Calculated properties

At the BEEF-vdW level, Au7Pt [Fm-3m] shows a volume of 18.2 Å³/atom.